{"formula": "4H-SiC", "sg": "P63mc", "case": "interstitial Fe, 4H polytype, charge -2", "xc": "r2SCAN meta-GGA", "average Bader charge of 4 C atoms 2.0 Å from the defect center [e]": -2.71, "average Bader charge of 6 Si atoms 2.2 Å from the defect center [e]": 2.63, "average Bader charge of 5 C atoms 3.6 Å from the defect center [e]": -2.75, "average Bader charge of 3 Si atoms 3.8 Å from the defect center [e]": 2.77}